HSE06 ΔSCF on r2SCAN geometries run on germanium, sulfur–vacancy pair, at the measured lattice, charge 0, atom: Ge with 3 Ge at 2.49 to 2.50 Å, 2.0 Å from the defect (remark: such values missed their lab check; the ground state's spin is unsure; one k-point can split like atoms by about 0.3 eV) finished: core-level Ge 2p binding-energy shift (relative to the perfect crystal) = -0.80 eV
HSE06 ΔSCF run on (001)Ge/GeO2 structure (model no. 2), Ge atom (bonded to 3 Ge at 2.55 to 2.64 Å; 0.0 Å from the defect's centre; 0.3 Å into the amorphous GeO2 from the interface) at a Ge dangling bond (backed by three Ge) (charge -1; 0.3 Å into the amorphous GeO2 from the interface) in a stack (remark: atoms' shifts narrowly missed their lab check; one small model of the interface; includes this model's interface dipole) finished: core-level Ge 2p binding-energy shift (relative to the mean line inside the Ge without the defect) = -0.77 eV